Simulation summary

We ran LAK on r2SCAN geometries on a metal with a share of the trapped electrons at interstitial H (charge -1; with two electrons trapped on metals) in amorphous In-Ga-Zn oxide (In:Ga:Zn = 4:2:3) (remark: such values missed their lab check; a learned potential made the glass; some sites include a lasting rearrangement of the glass; most sites are probably less stable than at charge +1) and found that its magnitude of the ⁷¹Ga quadrupole coupling constant C_Q, averaged over 4 sites where the metal is Ga is 19.1 MHz, its lower end of the range of unsigned ⁷¹Ga quadrupole couplings C_Q at 4 such gallium sites is 7.9 MHz, its magnitude of the strongest ⁷¹Ga NMR quadrupolar coupling C_Q among 4 such Ga sites is 29.6 MHz and its standard deviation (1σ) of the magnitude of the ⁷¹Ga quadrupolar coupling constant C_Q over 4 sites where that atom is Ga is 9.0 MHz.

When an O atom (neighbours In at 2.04 Å (which has 5 O), In at 2.12 Å (6 O), In at 2.13 Å (5 O); 2.6 Å from the defect) at an O vacancy (charge +2; the missing O was bonded to 4 In; nearest metals In at 2.3 Å, In at 2.5 Å, In at 2.5 Å, In at 2.6 Å and In at 3.1 Å) in amorphous In2O3 is calculated with HSE06 on r2SCAN geometries (remark: such values missed their lab check; a learned potential made the glass), the C_Q(¹⁷O) is 3.89 MHz and the EFG asymmetry parameter η is 0.37.

When H interstitial in amorphous In-Ga-Zn-O (In:Ga:Zn = 2:1:2) (hydroxyl form, q = +1, O bound to Ga/In at 1.83/2.17 Å, next-closest O to H 1.49 Å away) is calculated with r²SCAN (remark: a learned potential made the glass; this method's wavenumbers just missed their lab check), the harmonic O-H stretching frequency is 2331 cm-1, the O–H bond length is 1.039 angstrom and the Bader charge of H is 0.65 e.

When an O atom (in C5H13OSi; bonded to C and Si; accepting 2 H bonds from O) of the adsorbed product of the step O-SiMe2(NMe2)* + iPrOH → O-SiMe2(OiPr)* + HNMe2 (earlier: SiMe2(NMe2)2 binds at O-H and loses NMe2 as HNMe2) on low-cristobalite SiO2 (101) facet terminated by single silanols at 4.9/nm² (θ = 0.61 nm⁻²) is calculated with PBEsol ΔSCF on r2SCAN+rVV10 geometries (remark: its lab check passed, but had no case like this; the product may have lower forms), the O 1s XPS binding energy referred to the vacuum level of the surface before adsorption and calibrated to a single measured peak is 538.19 eV and the oxygen 1s core-electron binding energy shift (ΔCEBE) from the same level in the substrate is 0.25 eV.

We ran DD-r2SCAN on F in an interstitial position in m-zirconia (spin magnetic moments of 1 and 0 μB in charge states 0 and -1, respectively, metastable in charge state 0) (remark: such barriers missed their lab check, and real ones can be far lower) and found that its classical thermal barrier for electron capture from the 1D configuration-coordinate model, starting charge state 0 is 1.09 eV and its Marcus electron-capture barrier, q = 0 is 1.27 eV.

We ran r2SCAN+rVV10 on one Ru atom on free-standing monolayer 1H-WSe2 with O in place of one Se of the upper face (at its deepest site) (remark: a lower state that displaces an atom of the sheet isn't counted) and found that its z coordinate relative to the sheet's mid-plane is 1.27 angstrom, its Bader charge of Ru is 0.15 e, its Hirshfeld magnetic moment of Ru is 0.00 Bohr magnetons, its spin moment of the whole cell (N↑ − N↓) is 0 Bohr magnetons, its nearest-neighbor Ru–O distance is 1.96 angstrom and its nearest-neighbor Ru–W distance is 2.18 angstrom.

We ran r²SCAN on an O atom (bonded to 4 In at 2.12 to 2.28 Å) in amorphous In-Ga oxide (In:Ga = 2:1) (defect-free, quenched sample 1) (remark: such values missed their lab check; a learned potential made the glass) and found that its C_Q(¹⁷O) is 1.54 MHz and its EFG asymmetry parameter η is 0.70.

When the gas-phase dissociative electron attachment e⁻ + Al(GeH3)Cl2 → AlCl2 + GeH3⁻ is calculated with B2GP-PLYP-D3(BJ)//ωB97X-D3(BJ) (remark: not checked against measurements), the 0 K thermochemical limit for the reaction is 1.44 eV.

When a Si atom (in C3H9Si; bonded to 3 C, and to O of the surface) of the adsorbed product of the step O-H* + SiMe3(NMe2) → O-SiMe3* + HNMe2 on Ge(100)-(2×1), with one OH and one H on each dimer, and every OH on the same side of the row (coverage 0.78 per nm²) is calculated with PBEsol ΔSCF on r2SCAN+rVV10 geometries (remark: its lab check passed, but had no case like this; the product may have lower forms), the Si 2p3/2 XPS binding energy referred to the vacuum level of the surface before adsorption and calibrated to a single measured peak is 105.09 eV.

When the gas-phase reaction AlMe3(NHMe2) → AlMe3 + HNMe2 is calculated with ωB97M-V//PBE0-D3(BJ) (remark: this method missed its lab check), the ΔH_diss(298 K) of the bond is 115.8 kJ mol⁻¹, the reaction free energy at 298 K and 1 bar is 64 kJ mol⁻¹, the reaction free energy at 500 K and 1 bar is 30 kJ mol⁻¹ and the reaction free energy at 700 K and 1 bar is -2 kJ mol⁻¹.

We ran GGA-PBEsol on Al substituting for Ga in zinc-blende gallium arsenide [F-43m] (electrically neutral) and found that its Al self-force constant (same in all directions) is 9.7 eV/Å².

We ran r²SCAN on H at the Σ7(321)[-111] symmetric tilt GB in bcc Mo (at interstitial sites, 1.08 atoms nm⁻² of solute) and found that its nearest-neighbor H-Mo distance (shortest) is 1.93 angstrom, its Bader charge of the H solute is -0.50 e and its increase in normal expansion over the pure, solute-free grain boundary is 0.02 angstrom.

When the reaction Mg(OCH3)* + CH3OH(g) → Mg(OCH3)2* + H* (on O) at a top Mg atom (originally bonded to 5 O) on unpassivated MgO(100) surface (surface unit cell of 1.41 nm²) is calculated with r2SCAN+rVV10 (remark: not checked against measurements; a state may be metastable), the reaction energy of the ligand's uptake is -1.55 eV.

When a substrate-free Hf0.5Zr0.5O2 film 8 cation layers thick, cut parallel to the (100) plane of the tetragonal P42/nmc crystal (clean film at a biaxial strain of -3%, Hf planes alternating with Zr planes, indexed to a 3.6 × 3.6 × 5.2 Å bulk cell) is calculated with one-shot HSE06 on r2SCAN+rVV10 orbitals and geometries (remark: not checked against measurements), the bulk energy change from the unstrained monoclinic (P21/c) phase to the parent crystal at the slab's strain is 146.7 meV per cation.

When Ga–Sb oxidation by H2O2(aq) in GaSb modeled as the GaCl2(H2O)-SbH2 cluster (3 additional explicit water molecules, 1 M etchant, stepwise oxidation) is calculated with ωB97M-V/SMD//B3LYP-D4 (remark: this method missed its lab check; B3LYP-D4 and ωB97M-V disagree, so the saddle may be misplaced; probably too high, as this functional overestimates saddles with a long O-O bond; the metal has fewer neighbors than in many solids, so may react far more easily than its film; the metal may hold too few waters; ωB97M-V's barriers on metals are below measured ones), the gas-phase electronic contribution to ΔG‡ at 25 °C is -9.8 kJ mol⁻¹, the continuum solvation correction ΔΔG_solv to the free-energy barrier at 25 °C is 71.0 kJ mol⁻¹, the ΔZPVE term in ΔG‡ (25 °C) is -2.6 kJ mol⁻¹, the ΔH_therm contribution to ΔG‡(25 °C) is 0.3 kJ mol⁻¹ and the entropy correction (-TΔS) to the Gibbs activation energy at 25 °C is 52.3 kJ mol⁻¹.

When the gas-phase reaction TaBr5 + SiH4 → TaHBr4 + SiH3Br is calculated with transition-state theory on PBE0-D3(BJ) (remark: not checked against measurements), the log10 of the pseudo-first-order rate constant in s⁻¹ at 100 Pa of co-reactant and 200 °C is -4.0, the log10 of the pseudo-first-order rate constant in s⁻¹ at 100 Pa of co-reactant and 300 °C is -2.8 and the log10 of the pseudo-first-order rate constant in s⁻¹ at 100 Pa of co-reactant and 400 °C is -2.0.